Calculations on ordered Zr2Si0.5Ge0.5 [P4/nbm] (1 + 1 superlattice) with r²SCAN yield a density of states within about 0.4 eV of the Fermi energy of 0.492 states/eV per atom. Calculations on SrPtSi2Ge [I4mm] with revTPSS yield a density of states within about 0.4 eV of the Fermi energy of 0.292 states/eV per atom. With HSE06, we obtain for Ir2SnPb [P-6m2] a density of states within about 0.4 eV of the Fermi energy of 0.320 states/eV per atom. With MS-B86bl, we obtain for AuCO3 [R-3c] a density of states within about 0.4 eV of the Fermi energy of 0.501 states/eV per atom. With SOGGA, we obtain for ordered Ta0.5Nb0.5Pd3 [Pmm2] (1 + 1 superlattice) a density of states within about 0.4 eV of the Fermi energy of 0.544 states/eV per atom. With r2SCAN-L, we obtain for AuAl [P21/m] a density of states within about 0.4 eV of the Fermi energy of 0.232 states/eV per atom. Calculations on LaAg2Pb2 [I4/mmm] with SCAN yield a density of states within about 0.4 eV of the Fermi energy of 0.302 states/eV per atom. With SG4, we obtain for Nb3Tl [Pm-3n] a density of states within about 0.4 eV of the Fermi energy of 1.308 states/eV per atom.